Calculated properties

Within rev-vdW-DF2, Al(N(CH₃)₂)3(ads) → Al(N(CH₃)₂)2(ads) + N(CH₃)₂(ads) on NiAl(110) (Al/Ni termination) precovered with 8.5 CO per nm² (slab cell with a surface area of 1.64 nm²) (remark: the surface itself rearranges) is found to have a Al-N distance in the transition state (breaking bond) of 2.67 Å, a magnitude of the transition state's imaginary frequency (rigid slab) of 115 cm-1, a net Bader charge on the adsorbate in the transition state of 0.68 e and a zero-point correction to the forward barrier of 0.02 eV.